First-principles data

BaAu8Cu4 (C2/m) by r2SCAN (remark: doubtful) -> electronic density of states near the Fermi level (within about 0.4 eV) 0.242 states/eV per atom
ordered Cd<sub>0.25</sub>Hg<sub>0.25</sub>Zn<sub>0.5</sub>S (No. 6), neutral cadmium-on-zinc antisite (site 2 of 2), relative to the pure elements, supercell of 32 atoms by SevenNet-0 (machine-learned potential) -> E<sub>form</sub> 0.2 eV
Cs1 Nd1 S2 (No. 166) by HLE17 -> maximum spin magnetic moment on a single atom 2.985 Bohr magnetons
Ca1 H4 Pt1(001) slab (No. 71), thickness t = 10.2 Å by HISS -> theoretical min. direct gap 2.885 eV